DFT results

crystal; space group; case; method; remark; E_form [eV]
ZnSiN2; R3m, No. 160; neutral O interstitial defect (O_{i}), 28-atom cell, from the pure elements; r2SCAN meta-GGA; doubtful: it includes the strain energy of another functional's geometry; 0.22